{"formula": "Au₂CrPd", "sg": "P4/mmm", "case": "Pd_Cr⁰ center, 32-atom simulation cell", "xc": "r2SCAN meta-GGA", "average outward movement of the atoms coordinating the defect site [Å]": 0.009, "greatest distance moved by any host atom [Å]": 0.024}